DFT results

loss of the cyclic CH2CHCHCHCHCH ligand from adsorbed Rh(cyclo-CH2CHCHCHCHCH) to the Rh(100) surface, leaving Rh* was studied in r2SCAN+rVV10//rev-vdW-DF2 (remark: the same calculation in rev-vdW-DF2 missed its lab check; a bond is so stretched that an adsorbate may be little more than its pieces), where its activation barrier relative to the adsorbed reactant equals 0.30 eV.

(CH3)2NNH2* → CH3N(CH2)NH2* + H* on acac-precovered Ru(0001) (2.5 acac/nm²) (1.59 nm² cell, acac: acetylacetonate) was studied in r2SCAN+rVV10//rev-vdW-DF2 (remark: the same calculation in rev-vdW-DF2 missed its lab check on clean surfaces' barriers), where its activation barrier relative to the adsorbed reactant equals 0.35 eV.